First-principles data

According to ωB97X-D3(BJ), the transition state of the gas-phase reaction MoH2Cp2 + cyclo[OSiH2OSiH2OSiH2OSiH2] → MoH(OSiH2OSiH2OSiH2OSiH3)Cp2 (singlet path; second reactant: a molecular model of a siloxane ring of four Si; surface modeled: silica) has an imag. freq. (abs. value) of 434 cm⁻¹, a length of the additional Mo-Si bond between the two reactants of 3.38 Å, a Mo-Si Mayer bond order (extra bond between the reactants) of 0.12 and a Hirshfeld partial charge summed over the first reactant's atoms of 0.51 e.

At the ωB97X-D3(BJ) level, the transition state of the gas-phase reaction Ru(chd)(CO)2 + B(OH)(OSiH3)2 → RuH(OB(OSiH3)2)(chd)(CO)2 (singlet path; second reactant: a molecular model of boron's hydroxyl; surface modeled: silica; chd: 1,3-cyclohexadiene) shows an imag. freq. (abs. value) of 1184 cm⁻¹ and a Hirshfeld partial charge summed over the first reactant's atoms of 0.29 e.

At the ωB97X-D3(BJ) level, the transition state of the gas-phase silylation Rh(cod)Cp + SiH4 → Rh(SiH3)(cod) + CpH (singlet path, step 2 of 2; cod: 1,5-cyclooctadiene) shows an imag. freq. (abs. value) of 807 cm⁻¹, a length of the additional Rh-H bond between the two reactants of 1.55 Å, a Rh-H Mayer bond order (extra bond between the reactants) of 0.63 and a Hirshfeld partial charge summed over the first reactant's atoms of 0.13 e.

According to ωB97X-D3(BJ), the transition structure for Mo(SiH2ClO)ClF4 formation by gas-phase addition of SiH2Cl2 to MoOF4 (on the singlet potential energy surface) has an imag. freq. (abs. value) of 178 cm⁻¹ and a Hirshfeld partial charge summed over the first reactant's atoms of -0.01 e.